First-principles data

formula, symmetry, case, functional, remark, result
"hydroxylated (-111) surface of monoclinic HfO2 (2.3 terminal OH/nm², 2.3 bridging OH/nm², 2.3 H2O/nm²)", -, "N atom (in C6H19HfN3; bonded to 2 C and Hf) of reacted Hf(NMe2)4 (split into C6H19HfN3 (with H from the slab, on Hf and O) and C2H7N (with H from the slab, with no bond to the surface)), θ = 0.76 nm⁻²", HSE06 ΔSCF on r2SCAN+rVV10 geometries, not checked against measurements; other products may be lower, N 1s core-electron binding energy shift (ΔCEBE) relative to N coordinated by 2 C and one Hf in the free TDMAH molecule -0.55 eV
β-Si3N4(0001) with 6.0 NH2 and 6.0 NH per nm², -, "N atom (in C8H21N3Ta; bonded to 2 H and Ta) of the adsorbed product of the step N-Ta(NtBu)(NEt2)2* + NH3 → N-Ta(NtBu)(NH2)(NEt2)* + HNEt2 (earlier: Ta(NtBu)(NEt2)3 binds at N-H and loses NEt2 as HNEt2), coverage 0.67 per nm²", r2SCAN ΔSCF on r2SCAN+rVV10 geometries, not checked against measurements; the product may have lower forms, ΔBE(N 1s) vs. gas-phase NH3 (reference N bonded to 3 H) -3.00 eV; initial-state term of ΔE_B(N 1s) relative to N attached to 3 H in NH3 gas -0.36 eV; final-state contribution to the N 1s core-level shift relative to N bonded to 3 H in gas-phase NH3 -2.64 eV
wurtzite aluminum nitride, "P63mc, #186", "V_N–Y_Al complex, charge +3, atom: N with 3 Al at 1.87 to 1.88 Å and 1 Y at 2.14 Å, 2.1 Å from the defect", HSE06 ΔSCF on r2SCAN geometries, such values missed their lab check, N 1s core-electron binding energy shift (ΔCEBE) relative to the pristine lattice 0.83 eV